DFT results

gas-phase dissociative electron attachment e⁻ + SiPhF2 → SiF2 + Ph⁻ by r²SCAN-D4//ωB97X-D3(BJ) (remark: not checked against measurements) -> thermochemical threshold energy at 0 K 1.46 eV
electron-induced loss of a singly charged chlorine cation from gas-phase BiCl₂ leaving neutral BiCl and 2 free electrons by CCSD(T)//ωB97X-D3(BJ) (remark: not checked against measurements) -> thermochemical threshold energy at 0 K 15.55 eV
gas-phase dissociative electron attachment e⁻ + Te(NH2)(NEtMe) → Te(NH2) + NEtMe⁻ by ωB97M-V//ωB97X-D3(BJ) (remark: not checked against measurements) -> thermochemical threshold energy at 0 K 1.23 eV
reaction TaOBr(g) + e⁻ → TaO⁺(g) + Br⁻(g) + e⁻ by B2GP-PLYP-D3(BJ)//ωB97X-D3(BJ) (remark: not checked against measurements; a ground state's spin is unsure) -> thermochemical threshold energy at 0 K 8.37 eV
gas-phase ion-pair formation e⁻ + Ge(dmamp)2 → Ge(dmamp)⁺ + dmamp⁻ + e⁻, dmamp: 1-dimethylamino-2-methyl-2-propoxo by r²SCAN-D4//ωB97X-D3(BJ) (remark: not checked against measurements) -> thermochemical threshold energy at 0 K 7.29 eV
the gas-phase dissociative electron attachment e⁻ + Zr(SH) → Zr⁻ + SH by B2GP-PLYP-D3(BJ)//ωB97X-D3(BJ) (remark: not checked against measurements; a ground state's spin is unsure; an atom's spin-orbit lowering may be too small; the neutral has a lower form) -> thermochemical threshold energy at 0 K 3.26 eV
gas-phase dissociative ionization e⁻ + AuMe(NH3) → AuMe⁺ + NH3 + 2 e⁻ by PBE0-D3(BJ)//ωB97X-D3(BJ) (remark: not checked against measurements) -> thermochemical threshold energy at 0 K 10.59 eV
the gas-phase ion-pair formation e⁻ + GaMe → Ga⁺ + CH3⁻ + e⁻ by PBE0-D3(BJ)//ωB97X-D3(BJ) (remark: not checked against measurements) -> thermochemical threshold energy at 0 K 8.72 eV
dissociative electron attachment to gas-phase GaOI yielding GaO⁻ + I by PBE0-D3(BJ)//ωB97X-D3(BJ) (remark: not checked against measurements) -> thermochemical threshold energy at 0 K 0.14 eV
gas-phase ion-pair formation e⁻ + AsH2(OiPr) → AsH2⁻ + OiPr⁺ (rearranged) + e⁻ by r²SCAN-D4//ωB97X-D3(BJ) (remark: not checked against measurements) -> thermochemical threshold energy at 0 K 7.16 eV
gas-phase dissociative electron attachment e⁻ + InMe2(OMe) → InMe2 + OCH3⁻ by CCSD(T)//ωB97X-D3(BJ) (remark: not checked against measurements) -> thermochemical threshold energy at 0 K 1.94 eV
ionizing electron–Ta(SH) collision yielding SH⁺ + Ta + 2e in the gas phase by PBE0-D3(BJ)//ωB97X-D3(BJ) (remark: not checked against measurements; a ground state's spin is unsure; an atom's spin-orbit lowering may be too small) -> thermochemical threshold energy at 0 K 13.77 eV
fragmentation of an isolated Ir(OAc)₃ molecule into Ir(OAc)₂⁻ and OAc upon electron attachment by B2GP-PLYP-D3(BJ)//ωB97X-D3(BJ) (remark: not checked against measurements) -> thermochemical threshold energy at 0 K 2.07 eV
the gas-phase dissociative ionization e⁻ + pyrazole → C3H3N2⁺ (SMILES C1=C[N]N=C1) + H + 2 e⁻ by B2GP-PLYP-D3(BJ)//ωB97X-D3(BJ) (remark: this method's mean absolute error is over its lab check's limit) -> thermochemical threshold energy at 0 K 14.07 eV
gas-phase dissociative electron attachment e⁻ + AlCpMe2 → AlCpMe + CH3⁻ by B2GP-PLYP-D3(BJ)//ωB97X-D3(BJ) (remark: not checked against measurements) -> thermochemical threshold energy at 0 K 3.28 eV
the gas-phase dissociative ionization e⁻ + Ru(CO)4(NH3) → Ru(CO)4 + NH3⁺ + 2 e⁻ by B2GP-PLYP-D3(BJ)//ωB97X-D3(BJ) (remark: not checked against measurements) -> thermochemical threshold energy at 0 K 10.97 eV
gas-phase dissociative ionization e⁻ + InCl2(NEt2) → InCl(NEt2)⁺ + Cl + 2 e⁻ by PBE0-D3(BJ)//ωB97X-D3(BJ) (remark: not checked against measurements) -> thermochemical threshold energy at 0 K 10.51 eV
gas-phase ion-pair formation e⁻ + TaCl(NMe2) → TaCl⁺ + NMe2⁻ + e⁻ by B2GP-PLYP-D3(BJ)//ωB97X-D3(BJ) (remark: not checked against measurements; a ground state's spin is unsure) -> thermochemical threshold energy at 0 K 11.36 eV
the gas-phase dissociative ionization e⁻ + SiO(OH) → SiO + OH⁺ + 2 e⁻ by r²SCAN-D4//ωB97X-D3(BJ) (remark: not checked against measurements) -> thermochemical threshold energy at 0 K 15.84 eV
gas-phase EI fragmentation PH(OH) + e⁻ → [P(OH)]⁺ + H + 2e⁻ by r²SCAN-D4//ωB97X-D3(BJ) (remark: not checked against measurements) -> thermochemical threshold energy at 0 K 11.65 eV
gas-phase dissociative ionization e⁻ + SnMe(OMe)2 → Sn(OMe)2⁺ (rearranged) + CH3 + 2 e⁻ by r²SCAN-D4//ωB97X-D3(BJ) (remark: not checked against measurements) -> thermochemical threshold energy at 0 K 9.01 eV
gas-phase DEA channel Al(NH₂) + e⁻ → Al⁻ + NH₂ by ωB97M-V//ωB97X-D3(BJ) (remark: not checked against measurements) -> thermochemical threshold energy at 0 K 4.12 eV
the gas-phase dissociative ionization e⁻ + TeBr4 → TeBr3⁺ + Br + 2 e⁻ by ωB97M-V//ωB97X-D3(BJ) (remark: not checked against measurements) -> thermochemical threshold energy at 0 K 9.27 eV
gas-phase dissociative electron attachment e⁻ + SiBr(OMe)3 → SiBr(OMe)2⁻ + OCH3 by ωB97M-V//ωB97X-D3(BJ) (remark: not checked against measurements) -> thermochemical threshold energy at 0 K 2.88 eV
electron ionization of gaseous GaF(NH₂) with neutral loss of GaF to leave NH₂⁺ and 2 free electrons by PBE0-D3(BJ)//ωB97X-D3(BJ) (remark: not checked against measurements) -> thermochemical threshold energy at 0 K 12.31 eV
gas-phase dissociative ionization e⁻ + CF3C≡CH → CF2CCH + F⁺ + 2 e⁻, parent molecule: 3,3,3-trifluoropropyne by r²SCAN-D4//ωB97X-D3(BJ) -> thermochemical threshold energy at 0 K 22.22 eV
gas-phase dissociative ionization e⁻ + InMe2 → InMe + CH3⁺ + 2 e⁻ by r²SCAN-D4//ωB97X-D3(BJ) (remark: not checked against measurements) -> thermochemical threshold energy at 0 K 11.22 eV
gas-phase dissociative ionization e⁻ + SiCl3(OPh) → SiCl3⁺ + OPh + 2 e⁻ by PBE0-D3(BJ)//ωB97X-D3(BJ) (remark: not checked against measurements) -> thermochemical threshold energy at 0 K 11.90 eV
gas-phase DEA channel Rh(C₂H₄) + e⁻ → Rh⁻ + C₂H₄ by B2GP-PLYP-D3(BJ)//ωB97X-D3(BJ) (remark: not checked against measurements; an atom's spin-orbit lowering may be too small) -> thermochemical threshold energy at 0 K 0.90 eV
gas-phase ion-pair formation e⁻ + InCl3(OMe2) → InCl2(OMe2)⁺ + Cl⁻ + e⁻ by r²SCAN-D4//ωB97X-D3(BJ) (remark: not checked against measurements) -> thermochemical threshold energy at 0 K 7.36 eV
electron ionization of gaseous Te(SH)₂ with neutral loss of Te(SH) to leave SH⁺ and 2 free electrons by r²SCAN-D4//ωB97X-D3(BJ) (remark: not checked against measurements) -> thermochemical threshold energy at 0 K 12.51 eV
gas-phase dissociative ionization e⁻ + TiMeCl → TiCl + CH3⁺ + 2 e⁻ by r²SCAN-D4//ωB97X-D3(BJ) (remark: not checked against measurements) -> thermochemical threshold energy at 0 K 12.71 eV